DFT results

HgLiCsS2 (Cmme); r2SCAN+rVV10; cell volume per atom 27 Å3/atom